Calculated properties

| Formula | Symmetry | Case | Theory | Remark | Result |
|---|---|---|---|---|---|
| orthorhombic Co2 Cr1 | Pnma, orthorhombic | - | vdW-DF | doubtful: it includes the strain energy of another functional's geometry | E_f 0.09 eV/atom |
| hexagonal Ni7 W1 | P6̄m2, hexagonal | - | rVV10 | - | calculated energy band gap 0.00 eV |
| tetragonal ordered Sn₀.₆₂₅Ge₀.₃₇₅O | P4mm, tetragonal | P4mm-ordered, unlike-pair fraction 17% | rev-vdW-DF2 | - | V/N 16.6 A^3/atom |
| monoclinic ordered In₀.₇₅Al₀.₂₅Sb | P2/m, monoclinic | - | DFT (PBEsol) | - | crystallographic density Dx 6.733 g cm⁻³; average nearest-neighbour interatomic distance 2.918 Å |
| trigonal S1 Se5 Sn2 V1 | P3m1, trigonal | - | sX-LDA | - | largest local magnetic moment (spin contribution) 2.160 μ_B |
| tetragonal ordered MgS₀.₅Se₀.₅ | I4₁/amd, tetragonal | - | r2SCAN meta-GGA | - | cell parameter a 5.336 Å; lattice constant c 10.65 Å; crystallographic density Dx 3.496 g cm⁻³; average nearest-neighbour interatomic distance 2.600 Å |
| Ba2ScFeO6 | P4/mmm | spins parallel | BEEF-vdW | - | net magnetization 0.33 μB/atom |
| rhombohedral Ca1 In2 O6 Sn1 | R3̄, rhombohedral | - | DFT-LDA | doubtful | reciprocal of the direction-averaged inverse hole effective mass 1.803 mₑ |
| rhombohedral Al1 C3 Cr1 Nb2 | R3m, rhombohedral | - | OFR2 | - | D(E) averaged from about 0.2 eV below to about 0.2 eV above EF 0.426 states/eV per atom |
| tetragonal Cu1 O1 Y3 | P4/mbm, tetragonal | - | r2SCAN+D3(BJ) | - | E_f -1.32 eV/atom |
| rock salt AlN | - | +1.5% uniaxial deformation along [001], cell otherwise fixed | DFT (PBEsol) | - | reciprocal of the direction-averaged inverse hole effective mass 0.624 mₑ; ΔE vs. the undeformed cell 2.533 meV/atom; uniaxial normal stress (compression negative) 6.353 GPa |
| monoclinic Ca8 Co1 Ni3 | Pm, monoclinic | - | DFT (PBEsol) | - | net magnetization 0.01 μB/atom |
| Zn3Sb2 | C2/m | -2.4% biaxial strain in the (010) plane | DFT-LDA | - | D(E) averaged from about 0.2 eV below to about 0.2 eV above EF 0.049 states/eV per atom; ΔE vs. the undeformed cell 9.863 meV/atom; average in-plane normal stress (+ tensile, − compressive) -2.819 GPa |
| orthorhombic Au6 Ti1 Y1 | Pmm2, orthorhombic | - | HSE06 hybrid DFT | doubtful: it includes the strain energy of another functional's geometry | E_f -0.51 eV/atom |
| rhombohedral C1 Si7 Sn8 | R3m, rhombohedral | 4 GPa | r2SCAN meta-GGA | - | cell parameter a 4.089 Å; lattice constant c 80.99 Å; crystallographic density Dx 4.921 g cm⁻³; average nearest-neighbour interatomic distance 2.438 Å; shortest bond length from Si to its first coordination sphere 2.305 Å; longest center-to-vertex distance in the Si coordination polyhedron 2.581 Å |
| rhombohedral Al1 B1 Ga3 N5 | R3m, rhombohedral | - | N12 | - | CBM effective mass 0.27 mₑ |